Simulation summary

Crystal & Case & Method & Remark & Result \\
\hline
first transition state in the aqueous cleavage of the Si-Cl bond of Si(OSiH3)3-Cl (a cluster model of SiO2 with leftover Cl) by F⁻ & 3 further explicit waters, etchant at 1 mol/L, associative path; at this point: Si-F forms & ωB97M-V/SMD//B3LYP-D4 & - & Si-Cl Wiberg bond order (bond to the leaving group) 0.75; partial charge on the central Si from IAO population analysis 1.77 e; intrinsic atomic orbital (IAO) charge of the departing chlorine -0.44 e; WBI of the forming Si–F bond 0.14 \\
hexafluorobutadiene adsorbed on amorphous SiO2 with 4.1 Si-CH3 per nm² & non-dissociative adsorption, θ = 0.69 nm⁻² & RPBE-D3//r2SCAN+rVV10 & not checked against measurements; one small patch, and a learned potential made the glass; at best metastable, as a reacted form is lower in r2SCAN+rVV10 & adsorption energy (negative if bound) -0.34 eV \\
Si-terminated fluorite-type NiSi$_{2}$(111) with one N adatom per surface cell & terminated with the top layer 0.78 Å above the next ((Ni)) layer, surface cell area 151 Å² & r2SCAN + Boltzmann transport & this method missed its lab check on pure metals & diffuse scattering fraction 1 - p (0 for specular scattering) 0.544; (ρ − ρ$_{bulk}$)·d per surface of a thick film 16.48 μΩ cm nm; non-specular (diffuse) scattering cross section per defect 7.3 Å²; defect contribution to resistivity times film thickness, relative to the clean surface and normalized to 1 defect/nm² 2.21 μΩ cm nm \\
Al(EtCp) adsorbed on Al-terminated RuAl(100) & - & optB88-vdW//rev-vdW-DF2 & the same calculation in rev-vdW-DF2 missed its lab check on binding energies & harmonic Gibbs free energy of adsorption at 10 Pa and 200 °C 0.35 eV; harmonic Gibbs free energy of adsorption at 10 Pa and 300 °C 0.63 eV; harmonic Gibbs free energy of adsorption at 10 Pa and 400 °C 0.90 eV \\